Calculated properties

With rev-vdW-DF2//r2SCAN+rVV10, we obtain for the reaction Ti* + 4 F* + HNMe2(g) → Ti vacancy + TiF3(NMe2)(g) + HF(g) at a top Ti atom (originally bonded to 4 O and 2 F) on fluorinated anatase TiO2(101) carrying 10.3 F/nm² (1.16 nm² surface cell) (remark: r2SCAN+rVV10 missed its lab check on which materials etch) a net reaction energy per atom removed of 3.64 eV.

With r2SCAN+rVV10, we obtain for the reaction Zr* + 4 F* + 2 H2O(g) → Zr vacancy + ZrF2(OH)2(g) + 2 HF(g) at a top Zr atom (originally bonded to 6 F) on (100) surface of β-ZrF4 (1.54 nm² surface cell) (remark: this method missed its lab check on which materials etch) a net reaction energy per atom removed of 4.55 eV.

With rev-vdW-DF2//r2SCAN+rVV10, we obtain for the reaction Mg* + 2 HCl(g) + 2 PEt3(g) → Mg vacancy holding 2 H + MgCl2(PEt3)2(g) at a top Mg atom (originally bonded to 5 O) on MgO (100) surface, no adsorbates (1.41 nm² surface cell) (remark: not checked against measurements) a net reaction energy per atom removed of -1.10 eV.

With ωB97M-V//r2SCAN+rVV10, we obtain for the reaction In* + 3 F* + THF(g) → In vacancy + InF3(THF)(g) at a top In atom (originally bonded to 3 O and 3 F) on In2O3(111) (bixbyite, Ia-3, fluorinated surface, 3.4 F/nm²) (1.78 nm² surface cell) (remark: not checked against measurements) a net reaction energy per atom removed of 5.30 eV.